ordered InP₀.₂₅As₀.₅Sb₀.₂₅ (Amm2) (+4.5% shear strain between [001] and [100]) was studied in optB88-vdW, where its computed electronic band gap equals 0.00 eV.

Within HSE06@PBE, GaAl₂BAs₄ (Cm) is found to have a computed electronic band gap of 0.65 eV.